Calculated properties

Within r2SCAN with semicore states, a Ga atom (bonded to 4 O at 1.80 to 1.89 Å) (the highest in coupling of 3 such) in a-GaZnO (Ga:Zn = 5:1) (defect-free, quenched sample 7) (remark: such values missed their lab check; a learned potential made the glass) is found to have a ⁷¹Ga NMR quadrupolar coupling parameter C_Q of 32.0 MHz.
Within HSE06, missing O atom with N added, near the boundary of amorphous ZrO<sub>2</sub> on amorphous SiO<sub>2</sub> (1.2 Å into the amorphous ZrO2 from interface 1) (remark: one site in one model; the defect moves or rebonds away from this site) is found to have a net spin magnetic moment in charge state +2 of 1 μB, a closest-neighbor bond length of the N atom, to O, charge state +2 of 1.329 angstrom, an IAO charge of the N atom, charge state +2 of -0.42 e and a largest Hirshfeld atomic magnetic moment, on N, in charge state +2 of 0.56 μB.
An ordered monolayer of the sulfonic acid C18H38O3S (R-SO3H → RSO3* + ½ H2, R = octadecyl) on bare Pt(111) substrate (5 molecules per nm², 1 per cell) was studied in rev-vdW-DF2 (remark: this kind of calculation missed its lab check; includes a rearrangement of the surface), where its monolayer thickness (top atom of the uncoated surface to top atom of the molecules, excluding H) equals 22.3 angstrom.
Within rev-vdW-DF2, adsorbed PF<sub>2</sub> on Al-terminated Ni<sub>2</sub>Al<sub>3</sub>(10-11) (remark: some starts fell apart, so it may be short-lived) is found to have a minimum adsorbate–surface P–Al distance of 2.40 angstrom and a F–P bond length in the adsorbate of 1.62 angstrom.